First-principles data

With DFT-HSE06, we obtain for Bi4Te5Se (C2/m) a calculated direct band gap of 0.38 eV and a calculated band gap including spin-orbit coupling of 0.00 eV.